We ran LDA on BeSiBiSb [Cc] (remark: doubtful: it includes the strain energy of another functional's geometry) and found that its mixing energy relative to BeSiSb2 and BeSiBi2 in the I-42d structure is 0.973 meV per atom.